| Formula | System | Method | log₁₀ σ_O (ionic, 1200 K, 2% of O sites vacant, value or upper limit) [log₁₀ of S/cm] |
|---|---|---|---|
| α-cadmium monouranate | element: O, temperature: 1200, vacancies: 2 | PET-OMat corrected by r2SCAN, by classical dynamics | 0.01 |